DFT results

Ta2NiPd3Au2 [C222] was studied in LDA (remark: doubtful: it includes the strain energy of another functional's geometry), where its energy of mixing from TaPd2Au and TaNi2Au in the I4/mmm structure equals 23.89 meV/atom.